Computed values

- the reaction SiBr3CH3* → SiBr2CH3* + Br* on Si-terminated Mo5Si3(110): rev-vdW-DF2 (remark: DFT didn't follow the whole path) r(Si···Br) of the scissile bond in the transition structure 2.62 Å, magnitude of the imaginary vibrational wavenumber at the saddle point, slab kept rigid 54 cm⁻¹, net adsorbate charge at the transition state from Bader analysis -0.27 e, ZPVE correction to the forward barrier height -0.03 eV
- the reaction SiBrN(CH3)2* → SiN(CH3)2* + Br* on Si-terminated HfSi(210) (axes b < c < a): rev-vdW-DF2 r(Si···Br) of the scissile bond in the transition structure 2.89 Å, magnitude of the imaginary vibrational wavenumber at the saddle point, slab kept rigid 62 cm⁻¹, net adsorbate charge at the transition state from Bader analysis -0.76 e, ZPVE correction to the forward barrier height -0.01 eV